Calculated properties

## alpha-Ta2C (P-3m1), +0.8% biaxial strain in the (11-20) plane
HSE06 hybrid DFT results
remark: without LO-TO splitting
top zone-centre optical mode: 680 cm⁻¹

## Cd₂Si₂P₃Sb (C2, No. 5), same cell size and shape as Cd₂Si₂P₃As
HSE06 hybrid DFT results
calculated minimum direct energy gap: 1.312 eV

## Cu2InN (R-3m)
HSE06 hybrid DFT results
ΔH_f: 0.7 eV atom⁻¹

## NiPt2 (I4/mmm)
HSE06 hybrid DFT results
lowest zone-center optical phonon frequency (negative if imaginary): -91.99 cm⁻¹

## AgNCO (Cmcm, No. 63), biaxially strained by +1.6% in the (010) plane
MACE-MPA-0+D3(BJ) (machine-learned potential) results
average volume per atom: 16 Å³ per atom

## TaV₂CN₂ (Cm, No. 8), same cell size and shape as TaNb₂CN₂
DFT (PBEsol) results
calculated band gap E_g: 0.0 eV

## Ga3B4Sb7 (R3m)
DFT (PBEsol) results
bulk modulus B: 72 GPa

## Sb4Se4I3Cl (Cm)
r2SCAN+D3(BJ) results
lattice parameter a: 26.76 angstrom
length of lattice vector b: 4.091 angstrom
c-axis lattice parameter: 7.058 angstrom
mass density: 5.259 g/cm³
average nearest-neighbor distance ⟨d_NN⟩: 2.876 angstrom
angle β between the conventional lattice vectors a and c: 94.99 °

## CaGa₂O₄ (calcium gallate) (Cmcm, No. 63)
DFT (PBEsol) results
electron effective mass m*: 0.26 m0

## ordered ZnS₀.₅Se₀.₅ (R3m, No. 160)
DFT (PBEsol) results
relative total energy (P3m1 phase taken as zero): -3.29 meV per atom

## LiCd₂InTeSe₃ (Cm, No. 8)
HSE06 hybrid DFT results
ΔH_f: -0.8 eV atom⁻¹

## Al₄PNSb₂ (Amm2, No. 38)
PET-OMat-S (machine-learned potential) results
lowest zone-center optical phonon frequency (negative if imaginary): 60.23 cm⁻¹

## AgMnO₂ (C2/m, No. 12), (100) in-plane biaxial strain of +2%, no out-of-plane cell relaxation
DFT (PBEsol) results
remark: not the ground state
total magnetic moment per atom: 1.0 μ_B/atom

## tetragonal WO3 (P4/ncc)
HISS results
calculated band gap E_g: 2.7 eV
experiment: WO3 (phase not stated): band gap 2.7 eV (indirect, approximate)

## CsLiOsO₄ (I4̄, No. 82)
r2SCAN meta-GGA results
mass density: 4.394 g/cm³
average nearest-neighbor distance ⟨d_NN⟩: 1.995 angstrom
lattice parameter a: 6.169 angstrom
c-axis lattice parameter: 7.826 angstrom
average distance from the Li site to its 4 nearest neighbors: 2.041 angstrom

## Zr₂SbS (R3m, No. 160)
OFR2 results
average volume per atom: 21 Å³ per atom